First-principles data

| compound | space group | theory | mixing enthalpy with respect to P21/c Te2GeO6 and P21/c Te2TiO6 [meV/atom] |
|---|---|---|---|
| Te4TiGeO12 | P-1 | GGA-PBEsol | 0.880 |